DFT results

TaB (space group Cmcm), (100) surface, 9.8 Å film | PBEsol | DOS within ~0.2 eV of E<sub>F</sub>: 0.518 states/eV per atom
In<sub>4</sub>GaTe<sub>3</sub>Se<sub>2</sub> (11-20) surface (space group R-3m, #166), 4.2 Å slab | WC | DOS within ~0.2 eV of E<sub>F</sub>: 0.145 states/eV per atom